First-principles data

gaseous MoCl4(OMe), name: tetrachloro(methoxo)molybdenum / ωB97M-V//ωB97X-D3(BJ) (remark: not checked against measurements; unsure, as CCSD(T) disagrees) / vertical ionization energy: 9.19 eV
gaseous BCpMe2, name: (cyclopentadienyl)dimethylborane / CCSD(T)//ωB97X-D3(BJ) (remark: not checked against measurements) / vertical ionization energy: 8.56 eV / adiabatic ionization energy: 8.21 eV / adiabatic electron affinity: 0.04 eV / anion vertical detachment energy: 0.66 eV
gaseous As(iPr)3, name: triisopropylarsine / B2GP-PLYP-D3(BJ)//ωB97X-D3(BJ) / vertical ionization energy: 7.92 eV / adiabatic ionization energy: 7.31 eV
gaseous Cr(CO)4(SMe2), name: tetracarbonyl(dimethyl sulfide)chromium / PBE0-D3(BJ)//ωB97X-D3(BJ) (remark: not checked against measurements; the double hybrid and the other functionals disagree) / vertical ionization energy: 7.27 eV
gaseous Zr(SiMe3)(OMe)3, name: trimethoxo(trimethylsilyl)zirconium / PBE0-D3(BJ)//ωB97X-D3(BJ) (remark: not checked against measurements) / vertical ionization energy: 7.30 eV / adiabatic ionization energy: 6.65 eV
gaseous V(NCO)4, name: tetrakis(isocyanato)vanadium / PBE0-D3(BJ)//ωB97X-D3(BJ) (remark: not checked against measurements) / vertical ionization energy: 8.84 eV / adiabatic ionization energy: 8.46 eV / vertical electron affinity: 3.51 eV / adiabatic electron affinity: 4.03 eV / anion vertical detachment energy: 4.70 eV
gaseous Sc(NEtMe)2(OH), name: bis(ethylmethylamido)(hydroxo)scandium / B2GP-PLYP-D3(BJ)//ωB97X-D3(BJ) (remark: not checked against measurements) / vertical ionization energy: 7.60 eV / adiabatic ionization energy (the cation is rearranged): 6.81 eV / adiabatic electron affinity: 0.22 eV / anion vertical detachment energy: 0.57 eV
gaseous Hf(OMe)4(thf), name: tetramethoxo(tetrahydrofuran)hafnium / r²SCAN-D4//ωB97X-D3(BJ) (remark: not checked against measurements) / vertical ionization energy: 8.14 eV / adiabatic ionization energy: 7.70 eV
gaseous PdCp2, name: bis(cyclopentadienyl)palladium / PBE0-D3(BJ)//ωB97X-D3(BJ) (remark: not checked against measurements; a ground state's spin is unsure) / vertical ionization energy: 6.14 eV / vertical electron affinity: 0.54 eV / adiabatic electron affinity (the anion is rearranged): 1.38 eV
gaseous Cr(CO)4(PF3), name: tetracarbonyl(trifluorophosphine)chromium / ωB97M-V//ωB97X-D3(BJ) (remark: not checked against measurements) / vertical ionization energy: 8.12 eV / vertical electron affinity: 1.79 eV / adiabatic electron affinity: 2.15 eV / anion vertical detachment energy: 2.53 eV
gaseous YEt2(NH2), name: amidodiethylyttrium / B2GP-PLYP-D3(BJ)//ωB97X-D3(BJ) (remark: not checked against measurements) / vertical ionization energy: 7.64 eV / adiabatic ionization energy (the cation is rearranged): 6.95 eV / adiabatic electron affinity (the anion is rearranged): 0.41 eV / anion vertical detachment energy (the anion is rearranged): 0.76 eV
gaseous Ti(MeCp)H3, name: trihydrido(methylcyclopentadienyl)titanium / r²SCAN-D4//ωB97X-D3(BJ) (remark: not checked against measurements) / vertical ionization energy: 9.18 eV / adiabatic ionization energy (the cation is rearranged): 7.65 eV / vertical electron affinity: 0.60 eV / adiabatic electron affinity: 1.02 eV / anion vertical detachment energy: 1.29 eV
gaseous WCl4(OiPr)2, name: tetrachlorodiisopropoxotungsten / PBE0-D3(BJ)//ωB97X-D3(BJ) (remark: not checked against measurements) / vertical ionization energy: 9.84 eV / vertical electron affinity: 2.99 eV / adiabatic electron affinity: 3.25 eV / anion vertical detachment energy: 3.44 eV
gaseous Co(NH2)(cod), name: amido(1,5-cyclooctadiene)cobalt / B2GP-PLYP-D3(BJ)//ωB97X-D3(BJ) (remark: not checked against measurements; spin-contaminated) / vertical ionization energy: 6.48 eV / adiabatic ionization energy: 5.74 eV / adiabatic electron affinity: 0.26 eV / anion vertical detachment energy: 0.31 eV
gaseous PtCl2(cod), name: dichloro(1,5-cyclooctadiene)platinum / PBE0-D3(BJ)//ωB97X-D3(BJ) (remark: not checked against measurements) / vertical ionization energy: 8.72 eV / adiabatic ionization energy: 8.65 eV / vertical electron affinity: 0.39 eV / adiabatic electron affinity: 1.15 eV / anion vertical detachment energy: 1.90 eV
gaseous YCp2(SH), name: bis(cyclopentadienyl)(sulfanyl)yttrium / B2GP-PLYP-D3(BJ)//ωB97X-D3(BJ) (remark: not checked against measurements) / vertical ionization energy: 8.51 eV / adiabatic ionization energy: 7.88 eV / vertical electron affinity: 0.26 eV / adiabatic electron affinity: 0.41 eV / anion vertical detachment energy: 0.47 eV
gaseous Hf(SiCl3)(NMe2)3, name: tris(dimethylamido)(trichlorosilyl)hafnium / ωB97M-V//ωB97X-D3(BJ) (remark: not checked against measurements) / vertical ionization energy: 8.46 eV / adiabatic ionization energy (the cation is rearranged): 7.41 eV / adiabatic electron affinity: 0.46 eV / anion vertical detachment energy: 1.20 eV
gaseous Te(NH2)(NHtBu), name: amido(tert-butylamido)tellurium / B2GP-PLYP-D3(BJ)//ωB97X-D3(BJ) (remark: not checked against measurements) / vertical ionization energy: 7.94 eV / adiabatic electron affinity: 0.27 eV / anion vertical detachment energy: 1.44 eV
gaseous Mn(O2CH)2, name: bis(formato)manganese / CCSD(T)//ωB97X-D3(BJ) (remark: not checked against measurements; spin-contaminated) / vertical ionization energy: 10.68 eV
gaseous Ni(CO)2(NCMe), name: (acetonitrile)dicarbonylnickel / r²SCAN-D4//ωB97X-D3(BJ) (remark: not checked against measurements; the double hybrid and the other functionals disagree) / vertical ionization energy: 8.54 eV / adiabatic ionization energy (the cation is rearranged): 7.22 eV
gaseous SnMe2(NMe2), name: (dimethylamido)dimethyltin / CCSD(T)//ωB97X-D3(BJ) (remark: not checked against measurements) / vertical ionization energy: 6.63 eV / adiabatic ionization energy: 5.97 eV / vertical electron affinity: 1.13 eV / adiabatic electron affinity: 1.76 eV / anion vertical detachment energy: 2.41 eV
gaseous Zr(GeH3)(NMe2)3, name: tris(dimethylamido)(germyl)zirconium / ωB97M-V//ωB97X-D3(BJ) (remark: not checked against measurements) / vertical ionization energy: 8.01 eV / adiabatic ionization energy: 7.38 eV / adiabatic electron affinity: 0.21 eV / anion vertical detachment energy: 0.69 eV
gaseous SeH(NHtBu), name: (tert-butylamido)hydridoselenium / r²SCAN-D4//ωB97X-D3(BJ) (remark: not checked against measurements) / vertical ionization energy: 8.67 eV / adiabatic electron affinity (the anion is in loosely held pieces): 0.58 eV / anion vertical detachment energy (the anion is in loosely held pieces): 2.57 eV